Simulation summary

* KTlSn2Br6 (space group R3): HSE frequency of the lowest Γ-point optical mode (negative values denote imaginary frequencies) 27.10 cm⁻¹
* Mg₃N₂ (space group P6₃/mmc, hexagonal), biaxial ε_∥ = -0.75%, (0001) plane: DFT-LDA frequency of the lowest Γ-point optical mode (negative values denote imaginary frequencies) 139.1 cm⁻¹